| Crystal | Symmetry | Case | Functional | Remark | Result |
|---|---|---|---|---|---|
| CaYO(BO3) | Pnma | - | DFT (r2SCAN) | - | electronic permittivity 3.14; ionic permittivity 6.97; refractive index 1.77; birefringence 0.046; reflectance below the gap 0.077; electronic polarisability 8.91 Å³ per formula unit |
| D03 TaW3 | - | - | DFT (r2SCAN) | - | electron phonon coupling lambda 0.20; three lowest branches share of lambda 30 %; superconducting temperature 0.00 K; superconducting temperature anisotropic 0.00 K; Sommerfeld coefficient with phonon enhancement 4.4 mJ/(K² mol of formula units); states of both spins at Fermi level 0.39 per eV per atom |
| CsAs4F13 | I-4 | - | DFT (r2SCAN) | signs depend on the cell's orientation | piezoelectric stress coefficient (e14) -0.10 C/m²; piezoelectric stress coefficient (e15) -0.34 C/m²; piezoelectric stress coefficient (e31) -0.47 C/m²; piezoelectric stress coefficient (e36) -0.30 C/m² |
| Pd4S | P-421c | T = 300 K | DFT (r2SCAN) | metallic, and in good metals electrons carry most of the heat; the lattice part leaves out scattering by electrons, so may be too high | electronic thermal conductivity by Wiedemann Franz at 300 K 13 W/(m K); lattice thermal conductivity 1.5 W/(m K); isotopically pure lattice thermal conductivity 1.5 W/(m K); lattice thermal conductivity in 100 nm grains 1.4 W/(m K); lattice thermal diffusivity 0.57 mm²/s; isochoric heat capacity 2.64 MJ/(m³ K); heat capacity weighted anharmonic linewidth percent of frequency 4.8 |